DFT results

## CaZnIn$_{4}$ in Cmcm, no. 63, (1 1 0) surface, d$_{slab}$ = 4.3 Å
MACE-MPA-0 (machine-learned potential) results
surface energy: 0.52 J/m2

## La2Zn4InGa3 in P-4m2, neutral N interstitial, 30-atom cell
r2SCAN+SOC results
density of states within about 0.4 eV of the Fermi level: 0.293 states/eV per atom

## NbMoCo$_{2}$Si$_{2}$ in Pmn2$_{1}$, no. 31
AM05 results
calculated band gap: 0.00 eV

## Ag$_{2}$Ga$_{3}$Al$_{6}$ in R$\bar{3}$m, no. 166, neutral Ga-on-Ag antisite defect, 44-atom supercell, referenced to the pure elements
PET-OMat-S (machine-learned potential) results
defect formation energy: 0.45 eV

## chalcopyrite CuGaSe$_{2}$, neutral Ga-on-Cu antisite defect, 32-atom supercell, referenced to the pure elements
LDA results
defect formation energy: 1.59 eV

## tetragonal AuCsBr3 perovskite in I4/mmm, No. 139
r²SCAN results
volume: 34.9 Å³/atom

## Ni$_{4}$Cu$_{5}$ in I4/mmm, no. 139, (1 1 0) surface, d$_{slab}$ = 10.5 Å
r2SCAN+rVV10 results
net moment: 0.26 μB/atom

## TiTa$_{2}$Te$_{4}$ in C2/m, no. 12, (1 1 0) surface, d$_{slab}$ = 3.5 Å
HSE06 results
net moment: 0.29 μB/atom

## HfTa$_{3}$Si$_{2}$ in Fmm2, no. 42, (1 1 0) surface, d$_{slab}$ = 4.4 Å
HISS+SOC results
calculated band gap: 0.00 eV

## CsFe$_{2}$SbP in Cmcm, no. 63
HSE06 results
remark: doubtful: it includes the strain energy of another functional's geometry
energy of formation: 0.02 eV/atom

## Mn$_{5}$Fe$_{2}$Ni$_{3}$ in P4/mmm, no. 123
MEAM (force field) results
lowest optical phonon at the zone centre (negative if imaginary): 81.60 cm⁻¹

## MgLaCu in P$\bar{6}$2m, no. 189
r2SCAN+SOC results
density of states within about 0.2 eV of the Fermi level: 0.832 states/eV per atom